rhombohedral Ga6Al7SbAs14 in R3, No. 146, no spin by r²SCANh -> computed bandgap energy 0.83 eV
CaCu5-type lanthanum pentanickel, (20-21)-oriented surface by r2SCAN -> work function φ 3.71 eV; vs measured: LaNi5 (phase not stated): work function 3.47 eV (1200 to 1450 K, thermionic, at maximum emission current, thermionic emission)
tetragonal RbBaCuSnSe4 in I-4, No. 82 by HSE06 -> computed bandgap energy 1.63 eV
CaMgHf2O6 in Pmc21, interstitial Cu by the study of a defect (r²SCAN, against HSE06's band edges) -> ΔHf of the defect at EF = E_VBM + Eg/2 in its most favorable growth limit 2.75 eV, interstitial incorporation energy of copper from its elemental phase, with the Fermi level at the centre of the band gap 2.75 eV
orthorhombic NdBCTe in Cmce, No. 64 by r²SCAN+rVV10 (remark: 4f moments left out) -> total magnetic moment per atom 0.00 Bohr magnetons per atom
triclinic Ba5BiMo4O8F21 in P1, No. 1 by r2SCAN -> total magnetic moment per atom 0.00 Bohr magnetons per atom
orthorhombic barium zincate in Cmcm, No. 63, (021)-oriented surface by r2SCAN (remark: on (021), next to Ba and O) -> activation barrier Ea for dissociative adsorption of H2(g) calculated with the r2SCAN functional 0.03 eV, r2SCAN activation energy for dissociation of adsorbed H2 0.18 eV, ETS for H2 dissociation in r2SCAN 0.03 eV, r2SCAN dissociative adsorption energy of H2 (adjacent fragments) -0.50 eV
TlInS2 in C2/c by the study of doping limits (r²SCAN, against HSE06's band edges) -> n-type doping limit below the conduction band minimum 0.40 eV